First-principles data

Compound, System, Functional, Remark, Result
clean Cu(111), "surface Cu atom (bonded to H and 9 Cu, and to Si of the adsorbate; 0.1 Å above the adsorbate-free surface's top heavy atom; one of 2 alike) beside intact adsorbed SiH2Me2, at a coverage of 1.14/nm²", RPBE ΔSCF on r²SCAN+rVV10 geometries, "its lab check passed, but had no case like this", BE(Cu 2p3/2) relative to the Fermi edge with single-line experimental calibration 933.33 eV; Cu 2p3/2 chemical shift referenced to the substrate's own Cu 2p3/2 line 0.52 eV
clean (111) surface of Cu2O, "surface Cu atom (bonded to O, and to C of the adsorbate; 0.5 Å below the adsorbate-free surface's top heavy atom) beside intact adsorbed Mo(CO)6, at a coverage of 0.81/nm²", r²SCAN ΔSCF on r²SCAN+rVV10 geometries, "its lab check passed, but had no case like this; another termination may be more stable; the surface is metastable, as it has a lower form; partly dissociated, with a bond stretched by over 18%; includes a rearrangement of the slab; its calibration, in a metal, may not carry over; a bond of the surface opens; less sure, as electrons probably drifted into a level that the hole pulls down; less sure for a transition metal in a compound", "EB(Cu 2p3/2) (adsorbate-free surface E_vac = 0, calibrated to one experimental line) 938.33 eV"